Simulation summary

According to DFT-r2SCAN, a freestanding sheet of Hf$_3$SSe$_4$Te (remark: doubtful: it includes the strain energy of another functional's geometry) has a mixing enthalpy ΔH$_{mix}$ with respect to Hf$_3$Se$_5$Te and Hf$_3$S$_5$Te in the same 2D structure of 0.763 meV per atom.